{"compound": "nitrogen substituting for oxygen in amorphous indium gallium zinc oxide (In:Ga:Zn = 5:1:6)", "system": "Fermi level at Ec, μ referenced to ½E[N2] and ½E[O2]", "method": "r²SCAN", "remark": "a learned potential made the glass; not checked against measurements, and a related check on crystals missed", "std. dev. of formation energy over sites, q = +1 [eV]": 0.44, "std. dev. of formation energy over sites, q = -1 [eV]": 0.28}
{"compound": "O-vacancy defect in low-density a-InGaZnO4 (5.24 g cm⁻³)", "system": "EF − E_CBM = 0, Δμ = 0 with respect to ½O2", "method": "HISS", "remark": "a learned potential made the glass; not checked against measurements", "std. dev. of formation energy over sites, q = +2 [eV]": 0.70, "std. dev. of formation energy over sites, q = 0 [eV]": 0.48}